Simulation summary

With PBEsol on r2SCAN+rVV10 geometries, we obtain for a vacancy of O at the 180° domain wall on (100) in polar orthorhombic (Pca21) Hf0.5Zr0.5O2 (with the tetragonal pattern kept and the polar layers in register, cations ordered in planes that alternate along c, charge 0, defect at (0.25, 0.25, 0.25) of the non-polar parent's cell, 4-fold O site, one defect per 51 Å² of wall, wall moving with oxygen staying in its cation tetrahedron) (remark: not checked against measurements; the fixed cell favours places midway through a step; depends on the cell's width) an energy barrier for the domain wall to step through the defect in the easier direction of 0.258 eV, an E_b (wall step through the defect, harder direction) of 0.284 eV, an overall DW propagation barrier across the defect site (easier direction) of 0.355 eV and an overall activation energy for the domain wall to cross the defect, harder direction of 0.399 eV.

With r2SCAN+rVV10, we obtain for a proton bound to O at the 180° domain wall on (11-20) in R3c LiNbO3 (Y-type wall, q = +1, defect at (0.25, 0.625, 0.875) in the rhombohedral cell of the paraelectric parent, 82 Å² of wall per defect) (remark: not checked against measurements; the defect changes its form as the wall passes; uncorrected for its images' field, which can attract the wall) an energy barrier for the domain wall to step through the defect in the easier direction of 0.097 eV, an E_b (wall step through the defect, harder direction) of 0.144 eV, an overall DW propagation barrier across the defect site (easier direction) of 0.625 eV and an overall activation energy for the domain wall to cross the defect, harder direction of 0.658 eV.

With r2SCAN on r2SCAN+rVV10 geometries, we obtain for wurtzite AlN with Ge replacing Al at the 180° domain wall on (10-10) (inversion boundary IDB* with zigzag structure, defect with q = +1, periodic wall area 93 Å² per defect, wall moved without bending) (remark: not checked against measurements; uncorrected for its images' field, which can attract the wall) an energy barrier for the domain wall to step through the defect in the easier direction of 3.338 eV, an E_b (wall step through the defect, harder direction) of 3.465 eV, an overall DW propagation barrier across the defect site (easier direction) of 3.453 eV and an overall activation energy for the domain wall to cross the defect, harder direction of 3.470 eV.

Calculations on wurtzite AlN with Mg replacing Al at the 180° domain wall on (11-20) (armchair inversion domain wall, charge state q = -1, areal defect density 1/(107 Å²), flat-wall motion) with HSE06 on r2SCAN+rVV10 geometries (remark: not checked against measurements; uncorrected for its images' field, which can attract the wall) yield an energy barrier for the domain wall to step through the defect in the easier direction of 1.916 eV, an E_b (wall step through the defect, harder direction) of 1.916 eV, an overall DW propagation barrier across the defect site (easier direction) of 2.062 eV and an overall activation energy for the domain wall to cross the defect, harder direction of 2.062 eV.

With LDA on r2SCAN+rVV10 geometries, we obtain for substitutional Nb on the Ta site at the 180° (11-20) domain wall of LiTaO3 (R3c) (Y-type wall, q = 0, defect at (0.5, 0.5, 0.5) in the rhombohedral cell of the paraelectric parent, 81 Å² of wall per defect) (remark: not checked against measurements) an energy barrier for the domain wall to step through the defect in the easier direction of 0.137 eV, an E_b (wall step through the defect, harder direction) of 0.137 eV, an overall DW propagation barrier across the defect site (easier direction) of 0.157 eV, an overall activation energy for the domain wall to cross the defect, harder direction of 0.158 eV and an energy barrier for moving the defect-free domain wall over the same wall area of 0.126 eV.

Calculations on a N vacancy at the 180° domain wall on (21-30) in wurtzite AlN (an IDB* broken by a kink at every 2.5 cells, which steps forward by shifting these kinks along, carrying one defect of charge +1 on every 82 Å² of wall) with r2SCAN on r2SCAN+rVV10 geometries (remark: not checked against measurements; uncorrected for its images' field, which can attract the wall) yield an energy barrier for the domain wall to step through the defect in the easier direction of 0.647 eV, an E_b (wall step through the defect, harder direction) of 0.648 eV, an overall DW propagation barrier across the defect site (easier direction) of 1.252 eV and an overall activation energy for the domain wall to cross the defect, harder direction of 1.290 eV.